Simulation summary

an isolated slab with 6 metal-atom layers built from bulk P21/c Hf$_{0.5}$Zr$_{0.5}$O$_{2}$ in the (111) orientation (Hf and Zr in alternate planes, bare, doped with 1 Ti for Hf per 49 Å² cell, dopants in the outermost cation layer) was studied in r²SCAN on r²SCAN+rVV10 geometries (remark: the same calculation in r2SCAN+rVV10 missed its lab check), where its Ti seg. energy vs. mid-film position (favorable when negative) equals -0.360 eV per Ti.